Crystal; Symmetry; Case; Functional; Remark; E − E(FM start) [meV per Mn atom]
KLa₂MnO₅; #71; spins up-up-down; LDA; doubtful; 79.45
MnSb₂Yb; #129; spins up-down-up-down; BLYP; doubtful; 4.083